First-principles data

otherwise Cl-covered Si(001)-2×1, reaction AlCl3(g) → AlCl2* + Cl* (dissociative adsorption) at the two atoms of one dimer (bare Si and bare Si), 2.36 nm² cell
functional: transition-state theory on HSE06-D3(BJ)//r²SCAN+rVV10
remark: r2SCAN+rVV10 missed its lab check on barriers
base-10 logarithm of the forward reaction rate constant (s⁻¹) from the adsorbed complex at 400 °C: 11.8
base-10 logarithm of the forward reaction rate constant (s⁻¹) from the adsorbed complex at 600 °C: 12.0
base-10 logarithm of the forward reaction rate constant (s⁻¹) from the adsorbed complex at 800 °C: 12.1
base-10 logarithm of the forward reaction rate constant (s⁻¹) from the adsorbed complex at 1000 °C: 12.2